Compound & Symmetry & Theory & Volume per atom [Å^3/atom] \\
\hline
Zr6CN5 & R32 & DFT-r2SCAN & 12.5 \\